Compound; Space group; System; Functional; O vacancy formation energy with RPA correction [eV]
cubic CaSiO3 perovskite; Pm-3m; neutral O vacancy; r²SCAN with the RPA's correction; 6.78